When GaAlInH9 (P3m1) is calculated with AM05, the density of electronic states g(E) within roughly 0.4 eV on either side of the Fermi level is 0.095 states/eV per atom.

When a 2D sheet of tetragonal ordered CuS0.5Te0.5 (P4mm, tetragonal) (4-layer) is calculated with LDA (remark: doubtful), the E_vac − E_F is 5.0 eV.

When a neutral P vacancy in MgVPBr (P4/mmm) (32-atom cell) is calculated with PBE, the total magnetization of the cell is 0.001 μB and the max. atomic spin moment m_s is 2.620 μB.

We ran PBE on orthorhombic perovskite SRO (remark: doubtful: it includes the strain energy of another functional's geometry) and found that its ΔE_f is -1.7 eV/atom.

We ran PBEsol on vanadium at the Ti position (site 1 of 4) in monoclinic Ti6CN5 (P2/m, monoclinic) (16.7% V doping) and found that its density of electronic states g(E) within roughly 0.4 eV on either side of the Fermi level is 0.413 states/eV per atom.

When the (11-20) facet of rhombohedral AlBNSb (R3m, rhombohedral) (10.2 Å thick film) is calculated with PBEsol, the density of electronic states g(E) within roughly 0.2 eV on either side of the Fermi level is 0.135 states/eV per atom.

When the (110) facet of Heusler TiFe2Sn (4.2 Å thick film) is calculated with PBE (remark: doubtful), the specific surface energy is 1.7 J/m^2.

When a neutral Zn vacancy (VZn) in trigonal ordered Mg0.5Zn0.5Se (P3m1, trigonal) (36-atom simulation cell) is calculated with PBEsol, the mean outward relaxation of the nearest neighbours around the defect is -0.016 Å and the largest displacement of a host atom is 0.292 Å.